Calculated properties

Calculations on PtLa₃O₇ (space group Cmcm) with DFT (r2SCAN) yield an average self-force constant of La of 171 N/m, an average self-force constant of Pt of 619 N/m and an average self-force constant of O of 146 N/m.

Calculations on zinc tetracyanoborate (space group P3̄m1) with r2SCAN+rVV10 yield an average self-force constant of Zn of 105 N/m, an average self-force constant of B of 504 N/m, an average self-force constant of C of 846 N/m and an average self-force constant of N of 698 N/m.

With DFT (r2SCAN), we obtain for AlAuAg₂F₆ (space group C2/m) an average self-force constant of Ag of 77 N/m, an average self-force constant of Au of 204 N/m, an average self-force constant of Al of 362 N/m and an average self-force constant of F of 133 N/m.

Calculations on CdTi₂C MAX phase with DFT (r2SCAN) yield an average self-force constant of Ti of 227 N/m, an average self-force constant of Cd of 66 N/m and an average self-force constant of C of 252 N/m.

Calculations on arsenopyrite-type RuSbTe with DFT (r2SCAN) yield an average self-force constant of Ru of 249 N/m, an average self-force constant of Sb of 161 N/m and an average self-force constant of Te of 202 N/m.

With r2SCAN+rVV10, we obtain for VYSe₄ (space group P1̄) an average self-force constant of Y of 111 N/m, an average self-force constant of V of 343 N/m and an average self-force constant of Se of 121 N/m.

With DFT (r2SCAN), we obtain for alpha-tin (space group Fd3̄m) an average self-force constant of Sn of 127 N/m.

Calculations on CdAg₂GeS₄ (space group I4̄2m) with DFT (r2SCAN) yield an average self-force constant of Ag of 46 N/m, an average self-force constant of Cd of 84 N/m, an average self-force constant of Ge of 237 N/m and an average self-force constant of S of 135 N/m.

Calculations on MgGa2I8 (space group C2/m) with r2SCAN+rVV10 yield an average self-force constant of Mg of 55 N/m, an average self-force constant of Ga of 145 N/m and an average self-force constant of I of 65 N/m.

Calculations on MnMg₃N₄ (space group Pmn2₁) with DFT (r2SCAN) yield an average self-force constant of Mg of 155 N/m, an average self-force constant of Mn of 614 N/m and an average self-force constant of N of 241 N/m.

With DFT (r2SCAN), we obtain for AlMnYS₄ (space group Imma) an average self-force constant of Y of 153 N/m, an average self-force constant of Mn of 56 N/m, an average self-force constant of Al of 163 N/m and an average self-force constant of S of 119 N/m.

With r2SCAN+rVV10, we obtain for CuDyBaTe₃ (space group Cmcm) an average self-force constant of Ba of 56 N/m, an average self-force constant of Dy of 101 N/m, an average self-force constant of Cu of 44 N/m and an average self-force constant of Te of 91 N/m.

Calculations on CoCa₂F₆ (space group P2₁/c) with r2SCAN+U yield an average self-force constant of Ca of 140 N/m, an average self-force constant of Co of 243 N/m and an average self-force constant of F of 96 N/m.

Calculations on SrCuTe₂O₆ (space group C2/c) with DFT (r2SCAN) yield an average self-force constant of Sr of 84 N/m, an average self-force constant of Cu of 228 N/m, an average self-force constant of Te of 516 N/m and an average self-force constant of O of 207 N/m.

Calculations on FeCuYBaO₅ (space group P4mm) with r2SCAN+U yield an average self-force constant of Ba of 100 N/m, an average self-force constant of Y of 181 N/m, an average self-force constant of Cu of 226 N/m, an average self-force constant of Fe of 291 N/m and an average self-force constant of O of 157 N/m.

Calculations on RbZn₂HP₂O₈ (space group P1̄) with DFT (r2SCAN) yield an average self-force constant of Rb of 38 N/m, an average self-force constant of Zn of 192 N/m, an average self-force constant of H of 209 N/m, an average self-force constant of P of 1029 N/m and an average self-force constant of O of 365 N/m.

Calculations on YNaSiS₄ (space group P2₁) with DFT (r2SCAN) yield an average self-force constant of Na of 18 N/m, an average self-force constant of Y of 125 N/m, an average self-force constant of Si of 325 N/m and an average self-force constant of S of 142 N/m.

Calculations on MoO3 (space group Pc) with DFT (r2SCAN) yield an average self-force constant of Mo of 729 N/m and an average self-force constant of O of 266 N/m.

Calculations on MoNbCa₂O₆ (space group P2₁/c) with r2SCAN+U yield an average self-force constant of Ca of 116 N/m, an average self-force constant of Nb of 461 N/m, an average self-force constant of Mo of 376 N/m and an average self-force constant of O of 191 N/m.

Calculations on ordered Ba₀.₂Sr₀.₈S (space group Immm) with r2SCAN+rVV10 yield an average self-force constant of Ba of 94 N/m, an average self-force constant of Sr of 81 N/m and an average self-force constant of S of 77 N/m.

With r2SCAN+U, we obtain for WCoSmNaO₆ (space group P2₁) an average self-force constant of Na of 49 N/m, an average self-force constant of Sm of 221 N/m, an average self-force constant of Co of 165 N/m, an average self-force constant of W of 684 N/m and an average self-force constant of O of 215 N/m.

Calculations on K₂ZrN₆H₁₂ (space group R3̄c) with DFT (r2SCAN) yield an average self-force constant of K of 31 N/m, an average self-force constant of Zr of 346 N/m, an average self-force constant of N of 554 N/m and an average self-force constant of H of 257 N/m.

With r2SCAN+rVV10, we obtain for ScLiCs₂Cl₆ (space group R3̄m) an average self-force constant of Cs of 28 N/m, an average self-force constant of Li of 24 N/m, an average self-force constant of Sc of 172 N/m and an average self-force constant of Cl of 60 N/m.

Calculations on thallium(I) oxide (space group R3̄m) with r2SCAN+rVV10 yield an average self-force constant of Tl of 60 N/m and an average self-force constant of O of 49 N/m.

With r2SCAN+rVV10, we obtain for Ga₂SrSe₂S₂ (space group Cccm) an average self-force constant of Sr of 62 N/m, an average self-force constant of Ga of 176 N/m, an average self-force constant of Se of 126 N/m and an average self-force constant of S of 130 N/m.

With r2SCAN+rVV10, we obtain for HgCu₂SiTe₃Se (space group Cm) an average self-force constant of Cu of 68 N/m, an average self-force constant of Hg of 63 N/m, an average self-force constant of Si of 180 N/m, an average self-force constant of Te of 132 N/m and an average self-force constant of Se of 128 N/m.

Calculations on GaK₃O₃ (space group C2/m) with DFT (r2SCAN) yield an average self-force constant of K of 48 N/m, an average self-force constant of Ga of 359 N/m and an average self-force constant of O of 154 N/m.

With r2SCAN+rVV10, we obtain for Ba2SrCaS4 (space group P2/m) an average self-force constant of Ba of 84 N/m, an average self-force constant of Sr of 87 N/m, an average self-force constant of Ca of 64 N/m and an average self-force constant of S of 73 N/m.

Calculations on copper disulfide (space group Pnnm) with DFT (r2SCAN) yield an average self-force constant of Cu of 57 N/m and an average self-force constant of S of 150 N/m.

With DFT (r2SCAN), we obtain for CaCu3O4 (space group Pm-3n) an average self-force constant of Ca of 155 N/m, an average self-force constant of Cu of 210 N/m and an average self-force constant of O of 174 N/m.

Calculations on Sr₂NO₆H₃ (space group P6̄2m) with DFT (r2SCAN) yield an average self-force constant of Sr of 119 N/m, an average self-force constant of N of 932 N/m, an average self-force constant of H of 284 N/m and an average self-force constant of O of 357 N/m.

With r2SCAN+rVV10, we obtain for Ba3Al2As4 (space group Pnma) an average self-force constant of Ba of 60 N/m, an average self-force constant of Al of 130 N/m and an average self-force constant of As of 105 N/m.